{"compound": "PtZrTiS6", "system": "two-dimensional crystal, +3% biaxial strain in its plane", "method": "GLLB-SC", "calculated band gap [eV]": 1.93}